Bi2 I4 O13 in P212121, no. 19; vdW-DF3-opt2; formation energy per atom: -0.73 eV per atom
Eu2 O12 W3 in C2/c, no. 15; DFT (LDA); cell length a: 7.539 Å; lattice constant b: 10.991 Å; lattice constant c: 11.262 Å; interaxial angle β: 105.97 degrees
BiTeI in P3m1, on the r2SCAN+D4 structure; DFT (r2SCAN) (remark: of the electrons alone, at long wavelengths); refractive index (RI): 3.19; birefringence Δn: 0.809
rhombohedral S; HSE06+D3; calculated bandgap energy: 3.01 eV; vs measured: S (Fddd): band gap = 2.65 eV (298 K)
β-Ga2O3 in C2/m; revTPSS; stiffness matrix element C33: 317 GPa; stiffness matrix element C44: 52.6 GPa; stiffness matrix element C66: 87.1 GPa
Li2 Mo1 O6 Te1 in P21/c, no. 14, on the r2SCAN structure; r2SCANh; calculated bandgap energy: 4.10 eV
ThSi2-type USi2; r2SCANh; U spin magnetic moment ms: 2.33 Bohr magnetons
delta-MoN in P63mc; DFT (PBE); formation energy per atom: -0.40 eV per atom; vs measured: MoN (phase not stated): formation enthalpy = -70 kJ/mol